Calculated properties

crystal & case & theory & remark & result \\
\hline
amorphous-phase Ga$_2$O$_3$ & O atom (bonded to 3 Ga; 3.46 Å from the defect) at an O vacancy (charge +2; the missing O was bonded to 4 Ga; nearest metals Ga at 2.1 Å, Ga at 2.2 Å, Ga at 2.3 Å, Ga at 2.5 Å and Ga at 3.4 Å) & LAK on r2SCAN geometries & such values missed their lab check; a learned potential made the glass & C_Q(¹⁷O) 5.53 MHz \\
amorphous In-Ga oxide (In:Ga = 1:1) & O atom (bonded to 2 In and 2 Ga; 3.08 Å from the defect) at interstitial H (charge -1; as a hydroxyl; nearest metals Ga at 2.3 Å, Ga at 2.6 Å, In at 2.6 Å, In at 2.9 Å and Ga at 3.1 Å) & r2SCAN & such values missed their lab check; a learned potential made the glass; metals trap two of the electrons, and in HSE06 such forms are almost never as stable as charge +1; includes a lasting rearrangement of the glass & C_Q(¹⁷O) -3.85 MHz; EFG asymmetry parameter η 0.58 \\
a-In–Ga–Zn–O with cation ratio In:Ga:Zn = 1:4:1 & O atom (bonded to 3 Ga; 3.27 Å from the defect) at interstitial H (charge -1; as a hydroxyl; nearest metals Ga at 2.4 Å, Ga at 2.4 Å, Ga at 2.5 Å, In at 2.6 Å and Ga at 2.8 Å) & LAK on r2SCAN geometries & such values missed their lab check; a learned potential made the glass; metals trap two of the electrons, and in HSE06 such forms are almost never as stable as charge +1; includes a lasting rearrangement of the glass & C_Q(¹⁷O) 6.09 MHz \\
a-In–Ga–Zn–O with cation ratio In:Ga:Zn = 1:2:1 & O atom (bonded to 1 In and 2 Ga; 3.99 Å from the defect) at interstitial H (charge -1; as a hydroxyl; nearest metals Zn at 2.5 Å, Ga at 2.5 Å, Ga at 2.6 Å, Zn at 2.9 Å and Ga at 3.1 Å) & HSE06 on r2SCAN geometries & such values missed their lab check; a learned potential made the glass; it may ionize in a larger cell; metals trap two of the electrons, and in HSE06 such forms are almost never as stable as charge +1; includes a lasting rearrangement of the glass & C_Q(¹⁷O) -5.00 MHz \\
a-GaZnO (Ga:Zn = 1:1) & O atom (bonded to 2 Ga and 1 Zn; 2.68 Å from the defect) at an O vacancy holding one H (charge +1; as H on metal; the missing O was bonded to 2 Ga and 2 Zn; nearest metals Ga at 1.8 Å, Ga at 2.1 Å, Zn at 2.4 Å, Zn at 2.4 Å and Zn at 3.5 Å) & r2SCAN & such values missed their lab check; a learned potential made the glass & C_Q(¹⁷O) 5.03 MHz; EFG asymmetry parameter η 0.73 \\
a-In–Ga–Zn–O with cation ratio In:Ga:Zn = 2:1:3 & O atom (bonded to 3 In and 1 Ga at 1.88 to 2.29 Å), defect-free, quenched sample 5 & r2SCAN & such values missed their lab check; a learned potential made the glass; the sign means little, as η is near 1 & C_Q(¹⁷O) -3.37 MHz; EFG asymmetry parameter η 0.96 \\
a-InZnO (In:Zn = 2:1) & O atom (bonded to 3 In and 1 Zn at 2.09 to 2.24 Å), defect-free, quenched sample 7 & r2SCAN & such values missed their lab check; a learned potential made the glass & C_Q(¹⁷O) 3.82 MHz; EFG asymmetry parameter η 0.63 \\
a-InZnO (In:Zn = 1:3) & O atom (bonded to 2 In and 2 Zn at 1.98 to 2.37 Å), defect-free, quenched sample 6 & HSE06 on r2SCAN geometries & such values missed their lab check; a learned potential made the glass & C_Q(¹⁷O) -2.57 MHz \\
a-In–Ga–Zn–O with cation ratio In:Ga:Zn = 3:2:1 & O atom (bonded to 3 In and 1 Ga; 3.02 Å from the defect) at an O vacancy with one H 2.0 Å away (charge -1; as H on metal; the missing O was bonded to 3 In and 1 Ga; the metals nearest to the vacant site are Ga at 1.8 Å, In at 1.8 Å, In at 2.2 Å, In at 2.4 Å and Ga at 3.8 Å) & HSE06 on r2SCAN geometries & such values missed their lab check; a learned potential made the glass; it may ionize in a larger cell; metals trap two of the electrons, and in HSE06 such forms are almost never as stable as charge +1 & C_Q(¹⁷O) 3.21 MHz \\
amorphous In-Ga-Zn oxide (In:Ga:Zn = 1:1:4) & O atom (bonded to 1 In, 1 Ga and 1 Zn; 3.12 Å from the defect) at interstitial H (charge -1; as H on metal; nearest metals Zn at 1.6 Å, Zn at 1.7 Å, Ga at 3.0 Å, Ga at 3.1 Å and Zn at 3.6 Å) & r2SCAN & such values missed their lab check; a learned potential made the glass; usually not the lowest form at this charge & C_Q(¹⁷O) 5.20 MHz; EFG asymmetry parameter η 0.76 \\
a-GaZnO (Ga:Zn = 1:2) & O atom (neighbours Ga at 1.83 Å (which has 4 O), Ga at 1.95 Å (5 O), Zn at 2.14 Å (4 O), Zn at 2.37 Å (5 O); 2.97 Å from the defect) at an O vacancy (charge +2; the missing O was bonded to 2 Ga and 1 Zn; nearest metals Zn at 2.8 Å, Ga at 2.9 Å, Ga at 3.0 Å, Zn at 3.0 Å and Ga at 3.3 Å) & HSE06 on r2SCAN geometries & such values missed their lab check; a learned potential made the glass; includes a lasting rearrangement of the glass; the sign means little, as η is near 1 & C_Q(¹⁷O) -3.37 MHz; EFG asymmetry parameter η 0.95 \\
amorphous In-Ga oxide (In:Ga = 1:2) & O atom (bonded to 2 In and 2 Ga at 1.90 to 2.29 Å), defect-free, quenched sample 5 & r2SCAN & such values missed their lab check; a learned potential made the glass; the sign means little, as η is near 1 & C_Q(¹⁷O) 3.17 MHz; EFG asymmetry parameter η 0.98 \\